Simulation summary

[DFT (r2SCAN)] MgPdGa (I4mm, no. 107), neutral Mg-on-Ga antisite, calculated in a cell of 27 atoms: density of states within about 0.4 eV of the Fermi energy = 0.291 states/eV per atom
[r2SCAN+D3(BJ)] TiPt4S4Se6 (P3m1, no. 156), neutral Pt-on-Se antisite (site 3 of 6), calculated in a cell of 45 atoms: density of states within about 0.4 eV of the Fermi energy = 0.181 states/eV per atom